rutile GeO₂, nearest-neighbor N_O–v_O pair, charge 0, spin 1/2, about C2v symmetry, nucleus: Ge with 1 N at 1.88 Å and 5 O at 1.90 to 1.98 Å, 6.25 Å from the atom with the most spin | r²SCAN on HSE06 geometries (remark: this charge is never the stable one; the isotropic part lacks core polarization) | ⁷³Ge Fermi contact hyperfine interaction: -67.2 MHz | uniaxial part (A∥ − A_iso)/2 of the Ge-73 hyperfine tensor: -1.51 MHz
iron substituting for gallium together with added hydrogen near the amorphous HfO₂/amorphous InGaZnO₄ interface, 2.9 Å into the a-InGaZnO₄ from interface 1 | HSE (remark: one site in one model; not checked against measurements) | energy required to remove the H atom to a free neutral atom at fixed defect charge +1: 4.42 eV | energy required to remove the H atom to a free neutral atom at fixed defect charge 0: 2.83 eV | hydrogen binding energy (positive when bound, relative to the free atom) for EF at the top of the valence band of amorphous InGaZnO₄: 5.17 eV | energy gain on capture of a free H atom (positive if bound), Fermi level at the centre of the a-InGaZnO₄ gap: 4.39 eV | binding energy Eb referenced to an isolated H atom, positive for a bound state, for the Fermi level at the conduction band minimum of amorphous InGaZnO₄: 3.08 eV
corundum (Al₂O₃), nearest-neighbor Ca_Al–Ca_Al pair, charge -1, spin 1/2, about C1 symmetry, nucleus: Ca with 6 O at 2.08 to 2.34 Å, part of the defect, 2.12 Å from the atom with the most spin | HSE (remark: the isotropic part lacks core polarization) | isotropic ⁴³Ca hyperfine coupling a: -13.0 MHz | anisotropic ⁴³Ca hyperfine constant b (A∥ = a + 2b): -4.17 MHz
CH₃CH₂I* dissociation to CH₂CH₂I* + H* on CO/Ru(0001) with 9.8 CO species/nm², cell cross-section 1.02 nm^2 | optB88-vdW//rev-vdW-DF2 (remark: the same calculation in rev-vdW-DF2 missed its lab check on clean surfaces' barriers; only an estimate, as no saddle converged; the clean surface's value is doubtful; further bonds break past the saddle) | transition-state energy relative to that on the clean surface, both referenced to the gas phase: 1.20 eV
a-As₂Se₃, one CH4 molecule, transition state with closest guest–host pair H···As at 2.49 Å, in one cell's bottleneck centred 1.76 Å from the nearest atom of the glass without the guest | r²SCAN+rVV10 (remark: a learned potential made the glass; one of the path's saddles is unconfirmed, so the barrier may be too low; a lower path may be missing) | net AIM charge on the molecule: -0.02 e | maximum intramolecular bond length d_max: 1.093 Å | largest shift in position of a host atom: 1.54 Å | glass-network distortion energy ΔE_dist: 0.90 eV
Ni₃Si (#221), vacancy-assisted Ti migration, substitutional on the Ni site, paired with V_Ni | optB86b-vdW on r²SCAN geometries (remark: not checked against measurements) | solute–vacancy binding enthalpy at 0 K (positive when the pair is bound): 0.15 eV
SiMe3Cl adsorbed on GaAs(110), with one OH on each top Ga and one H on each top As, coverage 0.74 per nm², intact | RPBE-D3//r²SCAN+rVV10 (remark: not checked against measurements; the surface is metastable, as it has a lower form; at best metastable, as a reacted form is lower in r2SCAN+rVV10) | binding energy to the surface (negative if bound): -0.52 eV
β-ZrF4(100) with one added ZrF4 unit, reaction Zr(NMe3)2* + 4 F* → ZrF4(NMe3)2(g) at the added Zr atom (originally bonded to 6 F), 1.54 nm² cell | rev-vdW-DF2//r²SCAN+rVV10 (remark: not checked against measurements) | energy change on desorption of the etch product: 1.82 eV
wurtzite AlN (P63mc), Ca on Al's site next to Li on Al's site, in its lowest form at each charge | DD-r²SCAN (remark: its two charges lie on unlike sites or axes; not checked against measurements) | (0/2-) defect level above the top of the valence band: 2.00 eV | pressure coefficient of the (0/-2) charge transition level with respect to the valence band edge: 5 meV/GPa | pressure coefficient of EC − ε(0/-2): 39 meV/GPa
cubic BN, v_N, spin magnetic moments of 0 and 1 μB in charge states +3 and +2, respectively | r²SCAN (remark: one charge would lose its carrier to a band; such energies were too low in their lab check) | vertical transition energy for radiative electron capture, initial charge state +3: 4.29 eV | E_abs for hole photoemission to the valence band from q = +3 (vertical): 0.71 eV
third transition state in the aqueous cleavage of the Si-C bond of SiF3-C6H5 (a cluster model of a low-k film, as made or after a plasma) by HF2⁻, 3 further explicit waters, etchant at 1 mol/L, associative path; at this point: Si-C breaks and H transfer | ωB97M-V/SMD//B3LYP-D4 | Wiberg bond index of the Si–C bond to the leaving group: 0.41 | intrinsic atomic orbital (IAO) charge on the Si center: 1.96 e | charge of the departing C atom in the intrinsic atomic orbital basis: -0.47 e
diamond(111), with one H on each top C atom, after adsorbing 2.3 O per nm², reaction H2O(g) → O(surface) + H2(g), 0.88 nm^2 surface supercell | r²SCAN+rVV10 (remark: this method missed its lab check on metals) | mean energy of reaction for building up this coverage from zero: 0.76 eV